Computed values

monoclinic Sn₄Cd₂Pb₂Te₃S₅ [Cm] by PBEsol => mass density 6.424 g/cc, mean distance to the closest neighbouring atom 2.735 Å, a-axis lattice constant 14.76 Å, cell parameter along the b axis 8.272 Å, c 8.275 Å, conventional unit-cell parameter β 122.0 degrees
tetragonal FeYB [P4/nmm], (100) slab, film thickness 5.3 Å by PBEsol => calculated E_g 0.00 eV